Crystal & Symmetry & Case & Method & Remark & Result \\
\hline
GaAs (gallium arsenide) & F$\bar{4}$3m & substitutional Ge on the Ga site at the (111) extrinsic stacking fault, charge +1 & HSE06 on r²SCAN geometries (VASP) & not checked against measurements; uncertain by about 0.005 eV from the potential step across the fault & dopant segregation energy at the site closest to the fault plane, taken from the side of the polar fault with the lower dopant energy, negative values meaning segregation is favored -0.004 eV; minimum segregation energy over sites near the planar fault, for the side of the polar fault on which the defect has the lower energy, negative if bound to the fault -0.005 eV \\
one B atom filling a single Nb vacancy 3.3 Å beneath the Si-terminated (10$\bar{1}$2) facet of NbSi$_{2}$ & - & B relaxes off the site & r²SCAN+rVV10 on rescaled rev-vdW-DF2 geometries & the same calculation in rev-vdW-DF2 missed its lab check on pure metals; metastable, as the impurity lies lower away from the site; reference state: metastable, as the impurity lies lower away from the site & impurity segregation energy, E(this site) − E(same site type 4.1 Å deep) -1.04 eV \\
InP (indium phosphide) & F$\bar{4}$3m & Sn solute atom at an P lattice site, coherent TB on (111),, a rotation twin, charge -1 & HSE06 on r²SCAN geometries (VASP) & not checked against measurements; uncertain by about 0.005 eV from the potential step across the fault & dopant segregation energy at the site closest to the fault plane, taken from the side of the polar fault with the lower dopant energy, negative values meaning segregation is favored 0.012 eV; minimum segregation energy over sites near the planar fault, for the side of the polar fault on which the defect has the lower energy, negative if bound to the fault 0.005 eV \\
Ru (ruthenium) & P6$_{3}$/mmc & Co_Ru at the (0001) I2 stacking fault & PBEsol on r²SCAN geometries & not checked against measurements; this method finds another magnetic state & segregation energy at the site closest to the fault plane (negative = bound) -0.051 eV \\
GaN (gallium nitride) & P6$_{3}$mc & sulfur on the nitrogen site at the (10$\bar{1}$0) inversion domain boundary (IDB*), charge +1 & r2SCAN meta-GGA & not checked against measurements & segregation energy at the site closest to the fault plane (negative = bound) 0.036 eV; ΔE$_{seg}$ (most favorable site near the fault, negative = segregation favored) -0.068 eV \\
Au (gold) & Fm$\bar{3}$m & Mn_Au at the (111) intrinsic stacking fault & r2SCAN meta-GGA & not checked against measurements & segregation energy at the site closest to the fault plane (negative = bound) 0.013 eV; ΔE$_{seg}$ (most favorable site near the fault, negative = segregation favored) -0.002 eV \\
Rh (rhodium) & Fm$\bar{3}$m & manganese on the rhodium sublattice at the γ$_{us}$ configuration for (111) slip by 1/6[11$\bar{2}$] & RPBE on r²SCAN geometries & not checked against measurements & segregation energy at the site closest to the fault plane (negative = bound) -0.040 eV \\
W (tungsten) & Im$\bar{3}$m & Ag solute atom at an W lattice site, coherent TB on (112), & PBEsol on r²SCAN geometries & not checked against measurements & segregation energy at the site closest to the fault plane (negative = bound) -0.245 eV; ΔE$_{seg}$ (most favorable site near the fault, negative = segregation favored) -0.551 eV \\